Simulation summary

amorphous SiO2 with 4.1 OH per nm², C atom (in a molecule with no bond to the surface; bonded to 2 H and 2 C; C-C 1.52 Å) of intact adsorbed butanal, coverage 0.69 per nm² / r2SCAN on r2SCAN+rVV10 geometries (remark: one small patch, and a learned potential made the glass; the surface is metastable, as it has a lower form; at best metastable, as a reacted form is lower) / Bader charge of C (ground state) 0.06 e / Bader charge of C (with the core hole, counting its charge) -1.08 e / adsorbate's gain of Bader electrons with the core hole (which overstates the charge transfer) 0.06
amorphous HfO2 with 6.7 OH groups/nm², C atom (bonded to H, O and 2 C) of intact adsorbed AlMe2(OiPr), coverage 0.84 per nm² / r2SCAN on r2SCAN+rVV10 geometries (remark: one small patch, and a learned potential made the glass) / Bader charge of C (ground state) 0.57 e / Bader charge of C (with the core hole, counting its charge) -0.55 e / adsorbate's gain of Bader electrons with the core hole (which overstates the charge transfer) 0.13
bare Ru(0001), C atom (in C6H14NSi; bonded to 3 H and C; one of 4 alike) of reacted SiH3(NiPr2) (split into C6H14NSi (on Ru) and 3 × H (on Ru)), coverage 0.99 per nm² / r2SCAN on r2SCAN+rVV10 geometries (remark: other products may be lower) / Bader charge of C (ground state) 0.02 e / range of the initial-state C 1s shifts over the like atoms (highest less lowest) 0.11 eV